Calculated properties

According to rVV10, Mg2FeClBr5 (P3m1) has an E_form of -1.5 eV per atom.
In experiments on ZnO (wurtzite, P63mc), the Debye temperature is 416 K (calorimetric, low-temperature limit). At the PET-MAD-S 1.6+D3(BJ) (machine-learned potential) level, ZnO (P4_2/mnm) shows an elastic-constant Debye temperature TD of 356.6 K.
According to SevenNet-0 (machine-learned potential), Sc3MnBC3 (Cm) has an E_form of -0.5 eV per atom.
At the PBE+D3(BJ) level, PtTe2 (P-3m1) shows an elastic stiffness coefficient c33 of 77.87 GPa and an elastic stiffness coefficient c44 of 47.37 GPa.
According to MACE-MPA-0 (machine-learned potential), ordered GaSb0.75P0.25 (P-43m) has an estimated Vickers hardness (empirical correlation) of 4.232 GPa, a longitudinal sound speed in the polycrystalline material of 4.203 km/s, a polycrystalline transverse sound velocity of 2.336 km/s and an elastic-constant Debye temperature TD of 257.3 K.
At the RPBE level, Na3SbAs2Cl2 (Fmm2) (pressurized to 3 GPa) (remark: doubtful) shows a density of electronic states g(E) within roughly 0.2 eV on either side of the Fermi level of 0.346 states/eV per atom.
At the r²SCAN+D3(BJ) level, ordered WS0.5Se1.5 (C2/m) (+2% isotropic strain within the (100) plane) shows an E(ε) − E(0) of 12.01 meV/atom and an average in-plane stress (tensile positive) of 4.773 GPa.
As measured, unstrained GaN (P63mc) has a band gap of 3.44 eV (direct). At the revPBE level, wurtzite GaN (biaxially strained by +3.6% in the (0001) plane, cell otherwise fixed) shows a calculated min. direct gap of 1.313 eV.
According to LDA, Ca2In3As3 (P4mm) (+1% uniaxial strain along [110], other dimensions held) has a density of electronic states g(E) within roughly 0.2 eV on either side of the Fermi level of 0.285 states/eV per atom.
According to PET-OMAD-S (machine-learned potential), MgZn2O3 (P3m1) (-1.5% isotropic strain within the (0001) plane) has a volume per atom of 12 A^3/atom.
Measurements on AlN (P63mc) find a shear modulus of 131 GPa, a longitudinal speed of sound of 10500 m/s (ceramic) and a transverse speed of sound of 6360 m/s, or 6.36 km/s. Measurements on AlN (hexagonal, P63mc) find a Young's modulus of 345 GPa and a Poisson's ratio of 0.25 (ceramic). According to PET-OMat-S (machine-learned potential), AlN (Fm-3m) has a polycrystalline shear modulus in the Voigt-Reuss-Hill approximation of 187.5 GPa, an E_VRH of 441.3 GPa, a ΔE relative to the WZ phase of 178.2 meV/atom, a Poisson's ratio (Voigt–Reuss–Hill average) of 0.177, a longitudinal sound speed in the polycrystalline material of 10.87 km/s and a polycrystalline transverse sound velocity of 6.811 km/s.
According to PET-OMat-S (machine-learned potential), Fe3CoPd2 (P3m1) has a volume per atom of 13 A^3/atom.
At the r2SCAN level, Pd5NiGe3 (Amm2) (-2.4% isotropic strain within the (001) plane) shows a lattice parameter a of 3.444 Å, a b of 11.17 Å, a lattice parameter c of 6.697 Å, a ρ of 10.43 g/cc, a mean NN distance of 2.445 Å and a shortest center-to-vertex distance in the Ni coordination polyhedron of 2.378 Å.
At the r2SCAN level, SrPbTiSnO6 (Pmmm) (remark: doubtful) shows an electron band mass of 1.10 m_0.
According to PBEsol, a freestanding sheet of SbNbTe4 (remark: doubtful) has a work function φ of 4.4 eV.
At the MACE-MPA-0 (machine-learned potential) level, CeNO4 (Cmcm) shows a polycrystalline shear modulus in the Voigt-Reuss-Hill approximation of 19.42 GPa, an E_VRH of 51.37 GPa, a Poisson's ratio (Voigt–Reuss–Hill average) of 0.323, a longitudinal sound speed in the polycrystalline material of 4.609 km/s, a polycrystalline transverse sound velocity of 2.357 km/s and an elastic-constant Debye temperature TD of 304.1 K.